Computed values

Calculations on Rh$_{6}$FeCuGa$_{8}$ (I4/mmm, tetragonal) with PBEsol yield a magnetic moment per atom of 0.1 μB per atom.
Calculations on TaW2Se4Te2 (P3m1) with LDA yield a DOS near E$_{F}$ (about ±0.2 eV) of 0.530 states/eV per atom.
Calculations on Cd$_{6}$Au (R-3, rhombohedral) with r2SCAN yield an atomic volume of 21 Å³/atom.
Calculations on ScSb$_{3}$Se$_{4}$Te$_{2}$ (Cm, monoclinic) with B3LYP yield a computed E$_{g}$ of 1.2 eV.
Calculations on In$_{4}$GaP$_{4}$As (I-4m2, tetragonal) with PBEsol yield an E$_{form}$ of -0.2 eV atom⁻¹.
With LDA, we obtain for In$_{8}$Al (I4/mmm, tetragonal) an atomic volume of 24 Å³/atom.
Calculations on Zr$_{2}$CoNiSi$_{2}$ (C2/m, monoclinic) (-1.5% uniaxial strain along [100]) with PBEsol yield an atomic volume of 14 Å³/atom.
Calculations on Mn$_{2}$BiSb$_{3}$ (Fmm2, orthorhombic) with r2SCAN yield a density of 8.341 g/cc, a mean nearest-neighbour (NN) spacing of 2.931 Å, an a-axis length of 5.750 Å, a unit-cell edge length b of 9.847 Å, a c of 9.622 Å and a mean distance d$_{avg}$ of the 10 nearest atoms from the Mn site of 2.950 Å.